Simulation summary

We ran r²SCAN+rVV10 on the etch step (*O)SiF3 + HCl(g) → *OH + SiClF3(g) (HCl breaking the last Si-O back bond) on α-cristobalite SiO2(101) with 4.9 single silanols per nm² (1.63 nm² cell) (remark: this method missed its lab check on barriers) and found that its activation energy from the adsorbed state is 1.19 eV, its E(TS) − E(separated reactants) is 0.76 eV and its backward barrier from the surface-bound products is 0.60 eV.

We ran r²SCAN+rVV10 on the reaction BH3(g) → BH2* + H* (dissociative adsorption; BH2 goes to the Ge atom and H to the Si atom) at the two atoms of one dimer (bare Ge and bare Si) on clean Ge(001)-2×1 (2.56 nm² cell) (remark: this method missed its lab check on barriers) and found that its activation energy from the adsorbed state is 0.12 eV and its apparent activation energy (TS relative to the separated reactants) is -1.68 eV.